crystal	system	functional	remark	quadrupole coupling C_Q of ⁶⁷Zn [MHz]
amorphous InGaZnO4 of low density (4.75 g/cm³)	Zn atom (bonded to 3 O and 1 H; to 4 O without the defect; 1.79 Å from the defect) at an O vacancy holding one H (charge +1; as H on metal; the missing O was bonded to 1 In, 1 Ga and 1 Zn; nearest metals Zn at 1.8 Å, Ga at 2.2 Å, In at 2.2 Å, Ga at 3.2 Å and Zn at 3.7 Å)	HSE06 on r2SCAN geometries	such values missed their lab check; a learned potential made the glass	26.1